| Compound | Space group | System | Method | Remark | Result |
|---|---|---|---|---|---|
| isolated Ga⁰–Br⁰ atom pair | - | lowest state identified, negative values mean the bromine end is negative | scalar-relativistic r2SCAN | - | dipole moment at a separation of 0.6 Å 1.84 D; dipole moment at a separation of 0.7 Å 1.11 D; dipole moment at a separation of 0.8 Å 1.55 D; dipole moment at a separation of 0.9 Å 2.09 D; dipole moment at a separation of 1 Å 2.47 D; dipole moment at a separation of 1.1 Å 2.71 D |
| the gas-phase dissociative ionization e⁻ + GaH2(OMe) → GaH2⁺ + OCH3 + 2 e⁻ | - | - | ωB97M-V//ωB97X-D3(BJ) | not checked against measurements | thermodynamic threshold energy at 0 K 10.90 eV |
| a-InZnO (In:Zn = 5:1) | - | O atom (bonded to 4 In; 2.89 Å from the defect) at interstitial H (charge +1; as a hydroxyl; nearest metals In at 2.5 Å, In at 2.6 Å, In at 2.7 Å, In at 2.9 Å and In at 3.0 Å) | r2SCAN meta-GGA | such values missed their lab check; a learned potential made the glass | electric quadrupole coupling constant C_Q of the O-17 nucleus 3.28 MHz; asymmetry parameter η of the electric field gradient tensor 0.57 |
| wurtzite GaN | P6$_3$mc | interstitial tungsten (W$_\text{i}$), charge +3, spin 1/2, about Cs symmetry, nucleus: N with 4 Ga at 1.94 to 2.08 Å and 1 W at 2.48 Å, 2.48 Å from the atom with the most spin | HSE06 hybrid DFT | - | ¹⁴N principal hyperfine coupling constant (smallest in magnitude) -4.58 MHz; intermediate-magnitude principal value of the ¹⁴N hyperfine tensor -6.74 MHz; ¹⁴N HFC tensor principal value of greatest magnitude -10.1 MHz; core spin-polarisation contribution to the ¹⁴N Fermi contact term 0.94 MHz |
| CF$_3$C(O)O adsorbed on the Ru (0001) facet | - | - | optB88-vdW//rev-vdW-DF2 | the same calculation in rev-vdW-DF2 missed its lab check | reaction energy of formation from gaseous H$_2$O, CH$_4$, HF and H$_2$ 3.06 eV |
| single Si adatom on bare Si(100), with buckled dimers (p(2×2)) | - | - | r2SCAN+rVV10 | probably depends on the cell's size | nearest Si neighbor distance in the transition-state geometry of the most favorable hop 2.32 angstrom; saddle-point height over the outermost atom of the clean surface, lowest-energy hopping path 0.92 angstrom; q$_{Bader}$ at the saddle point of the easiest hop 0.11 e; Hirshfeld spin moment (absolute value) of the diffusing adatom at the top of the lowest hopping barrier 0.29 Bohr magnetons |
| N(CH$_3$)$_2$ adlayer on the Mo(321) surface | - | periodic surface cell of 1.11 square nanometres | rev-vdW-DF2 | a forced packing, past saturation | surface work function at 7.2 adsorbates/nm² 2.79 eV; mean atoms-in-molecules (Bader) net charge per adsorbate at 7.2 per square nanometre -0.56 e; surface work function at 8.1 adsorbates/nm² 2.75 eV; mean atoms-in-molecules (Bader) net charge per adsorbate at 8.1 per square nanometre -0.55 e |
| the gas-phase reaction WF5(NH2) → WF5 + NH2 | - | - | a collision-limit estimate on ωB97M-V//PBE0-D3(BJ) | not checked against measurements | log10(k∞,max/s⁻¹) at 200 °C -15.7; log10(k∞,max/s⁻¹) at 300 °C -9.7; log10(k∞,max/s⁻¹) at 400 °C -5.4 |
| NbP | I41md | free-standing 0.66 nm thick (112) film, 6 atomic layers, unlike faces with the top one Nb-terminated, 300 K, current along [1-10] | RPBE on rescaled r2SCAN geometries | not checked against measurements; functionals differ widely on its moments | ballistic-limit G/W 3.48 G₀/nm; ballistic conductance per unit cross-sectional area 0.409 ×10¹⁵ S/m²; ballistic conductance per unit area normalised by its bulk value 5.97; (σ/τ)/(σ/τ)_bulk at equal constant τ 2.41; majority-spin ballistic conductance fraction G$_{maj}$/(G$_{maj}$ + G$_{min}$) 53 % |
| InP | F$\bar{4}$3m | shifted (110) APB, laterally displaced from the ideal structure | HSE06 on r2SCAN geometries | not checked against measurements | planar fault energy 568 mJ/m² |
| Ti at the Σ5 (001) twist grain boundary in fcc Cu | - | one solute atom per 0.64 nm² | RPBE | only its sign in r2SCAN was checked against measurements | ΔW$_{sep}$ per solute atom (Rice-Wang), solute at the most stable site of either fracture surface, negative for embrittlement 0.12 eV |
| Σ11 (77-1)/(-5-57)[1-10] asymmetric tilt grain boundary in rock-salt TiN | - | - | r2SCAN meta-GGA | - | nearest-neighbor N-N distance (shortest) 2.48 angstrom; closest N-Ti approach 1.99 angstrom; nearest-neighbor Ti-Ti distance (shortest) 2.75 angstrom |
| thermal ALD of CoAl on Al/Co-terminated CoAl(110) from Co(iPr-amd)2, then Al(CH3)3, then H2 | - | doses: 10 Pa for 2 s then 100 Pa for 10 s then 100 Pa for 10 s, with 5 s purges, iPr-amd: N,N'-diisopropylacetamidinate | a mean-field microkinetic model on optB88-vdW//rev-vdW-DF2 (worse than guessing on published processes) | this model missed its lab check; the precursor already loosens a ligand as it lands; the model has no sink for the precursor's carbon, so any that stays limits growth; growth, off the film's composition; the co-reactant alone keeps depositing its own metal | net Al atom uptake per ALD cycle at 400 °C 6.9 atoms/nm²; net Co atom uptake per ALD cycle at 400 °C 0.62 atoms/nm² |
| methylated a-SiO$_2$ (SiOCH model) with 2.8 Si-CH$_3$ and 1.4 OH per nm² | - | inhibitor layer of butanoic acid (bound by nPrCOOH + OH* → C4H7O2* + H2O), 1.45 nm² periodic slab model | HSE06-D3(BJ)//r2SCAN+rVV10 | r2SCAN+rVV10 missed its lab check on layers' densities and losses; another form might fill its gaps; one patch of a glass that a learned potential made; the slab may have a lower form | incremental reaction energy per molecule from 0 to 0.7 molecules per nm² -0.17 eV; incremental reaction energy per molecule from 0.7 to 1.4 molecules per nm² 0.79 eV |
| AlAs | F-43m | antiphase boundary on (110), after sliding sideways from the ideal structure, with 2×10²⁰ free holes per cm³ | HSE06 on r2SCAN geometries | not checked against measurements; the cell has little or no gap | planar fault energy 883 mJ/m² |
| the gas-phase reaction Mo(OEt)4 → Mo(OEt)3 + OEt | - | - | a collision-limit estimate on PBE0-D3(BJ) | not checked against measurements | log10(k∞,max/s⁻¹) at 200 °C -13.1; log10(k∞,max/s⁻¹) at 300 °C -7.3; log10(k∞,max/s⁻¹) at 400 °C -3.3 |
| gas-phase reaction Ru(chd)(CO)2 + Si(OH)(NH2)3 → RuH(OSi(NH2)3)(chd)(CO)2 | - | second reactant: a molecular model of a silanol on nitride; surface modeled: silicon nitride; chd: 1,3-cyclohexadiene | ωB97M-V//ωB97X-D3(BJ) | not checked against measurements; part of the path wasn't followed, so the barrier may be higher | enthalpy barrier at 298 K with respect to the free reactants on the singlet potential energy surface 75.9 kJ/mol |
| the aqueous cleavage of the Si-O bond of SiF3-OSi(OH)3 (a cluster model of SiO2) by water (helped by H3PO4) | - | 3 further explicit waters, etchant at 1 mol/L, associative path | LC-ωPBE-D3(BJ)/SMD//B3LYP-D4 | this method missed its lab check | Gibbs free energy change from the separated reactants to the product complex at 25 °C 20.3 kJ/mol |
| gaseous WCl5 | - | name: tungsten pentachloride | ωB97M-V//ωB97X-D3(BJ) | - | W 5d character of the vertically ionized orbital 62 %; Cl 3p character of the vertically ionized orbital 35 %; RMS radius of the orbital vacated by vertical ionization 1.8 angstrom |
| the gas-phase reaction Sn(acac)2 + H2O → Sn(OH)(acac) + Hacac | - | acac: acetylacetonato | PBE0-D3(BJ) | not checked against measurements; the barrier from the reactants' complex may be much higher | H$_{TS}$ − ΣH(separated reactants) at 298 K, one step 57.9 kJ/mol; ΔS^‡ of the elementary step at 298 K and 1 bar, vs. separated reactants -143 J/(mol K) |
| gaseous BMe2⁻ | - | singlet, anion of: dimethylboron | ωB97X-D3(BJ) | - | zero-point vibrational energy (ZPVE) 1.972 eV |
| isolated Na⁰–Rb⁰ atom pair | - | lowest electronic state found, relative to the separated-atom limit | scalar-relativistic Hartree-Fock | not checked against measurements | interatomic potential energy U(r) at r = 1.1 Å 58.66 eV; interatomic potential energy U(r) at r = 1.2 Å 42.32 eV; interatomic potential energy U(r) at r = 1.3 Å 30.54 eV; interatomic potential energy U(r) at r = 1.4 Å 21.97 eV; interatomic potential energy U(r) at r = 1.5 Å 15.81 eV; interatomic potential energy U(r) at r = 1.6 Å 11.44 eV |
| β-Si$_3$N$_4$ | P6$_3$/m | carbon–magnesium complex (CN–MgSi), -1 charge state, on the 3-fold coordinated N site (N–Si = 1.73 Å) | r2SCAN meta-GGA | - | N QTAIM charge (single atom, 2.2 Å from the defect centre, lower-valued of 2 site types there) -2.28 e; Bader charge on a single N atom at 2.2 Å from the defect centre, the higher of 2 distinct values there -1.92 e; average net Bader charge of 2 silicon atoms at a distance of 2.3 Å from the defect centre 3.00 e; net Bader charge of one nitrogen atom located 2.4 Å from the centre of the defect -2.29 e; net Bader charge of one silicon atom located 2.7 Å from the centre of the defect 3.05 e; net Bader charge of one nitrogen atom located 2.7 Å from the centre of the defect -2.29 e |
| gas-phase dissociation GeMe(NH2) → GeMe + NH2 | - | - | B2GP-PLYP-D3(BJ)//ωB97X-D3(BJ) | not checked against measurements | bond dissociation energy at 0 K 3.77 eV |
| electron-impact ion-pair formation from gas-phase RuCl₃(OH) giving RuCl₂(OH)⁺ and Cl⁻ | - | - | B2GP-PLYP-D3(BJ)//ωB97X-D3(BJ) | not checked against measurements | thermodynamic threshold energy at 0 K 8.12 eV |
| HBr adsorbed on chlorinated monoclinic HfO2(-111), with 2.3 terminal Cl and 6.9 bridging Cl per nm² | - | coverage 0.76 per nm², intact | r2SCAN+rVV10 | - | adsorption-induced deformation energy of the surface 0.01 eV; E$_{def}$(adsorbate) 0.01 eV; interaction energy of adsorbate and substrate frozen in their adsorbed geometries -0.30 eV; dispersion component of the adsorption energy from the nonlocal correlation functional -0.13 eV; ΔE$_{ZPE}$ on adsorption 0.03 eV; highest harmonic ν̃ of the adsorbate 2391 cm^-1 |
| an adlayer of CN on Si-terminated Mo5Si3(110) | - | 1.01 nm² cell | optB88-vdW//rev-vdW-DF2 | not checked against measurements; the surface itself rearranges; at best metastable in rev-vdW-DF2; lies above a mixture of thinner and denser layers in rev-vdW-DF2 | integral formation energy per adsorbate at 11.9 nm⁻² coverage, vs. CH$_4$(g), NH$_3$(g) and H$_2$(g) 2.85 eV |
| dissociation of gaseous TaCl$_4$(NSi$_2$H$_6$)⁺ into TaCl$_3$(NSi$_2$H$_6$) and Cl⁺ | - | - | ωB97M-V//ωB97X-D3(BJ) | not checked against measurements | energy change on dissociation at 0 K 7.45 eV |
| a-InGaZnO$_4$ (low density, 5.24 g/cc) | - | O atom (bonded to 1 Ga and 3 Zn at 1.79 to 2.09 Å), non-defective cell, melt-quench realization 8 | LAK on r2SCAN geometries | such values missed their lab check; a learned potential made the glass | electric quadrupole coupling constant C_Q of the O-17 nucleus -2.93 MHz |
| gaseous GeH3(NHMe) | - | name: (methylamino)germane | ωB97X-D3(BJ) | - | stockholder (Hirshfeld) charge on Ge 0.33 e; minimum Hirshfeld atomic charge among terminal H atoms on the central Ge -0.07 e; highest Hirshfeld charge on a terminal H atom bonded to the central Ge -0.06 e; Hirshfeld charge on the methylamido ligand -0.14 e |
| wurtzite AlN with In on 16.7% of the cation sites | - | (0001) film at 0% biaxial strain, one quasi-random Al40In8N48 cell, lowest unconstrained path found for polarization reversal in 48 formula units | DFT (PBEsol) | not checked against measurements | ΔE$_{sw}$ (switching barrier) 99.5 meV per formula unit |
| Ga$_2$O$_3$ with an amorphous structure | - | Ga atom (bonded to 5 O at 1.87 to 2.13 Å), non-defective cell, melt-quench realization 4 | LAK on r2SCAN geometries | such values missed their lab check; a learned potential made the glass | ⁷¹Ga quadrupolar coupling constant C_Q -26.4 MHz |